| formula | symmetry | theory | disagreement between the RPA's formation energy and the functional's [eV per atom] |
|---|---|---|---|
| rhodium germanide | Pnma, No. 62 | derived from VASP (r²SCAN) and from the RPA on formation and cohesion (on r²SCAN's orbitals) | 0.031 |
| Rh5Nb | Cmmm, No. 65 | derived from our DFT code (r²SCAN) and from the RPA on formation and cohesion (on r²SCAN's orbitals) | 0.025 |
| Nb3Hf | Fm-3m, No. 225 | derived from ABINIT (r²SCAN) and from the RPA on formation and cohesion (on r²SCAN's orbitals) | 0.003 |
| dititanium nitride | P-31m, No. 162 | derived from our DFT code (r²SCAN) and from the RPA on formation and cohesion (on r²SCAN's orbitals) | 0.141 |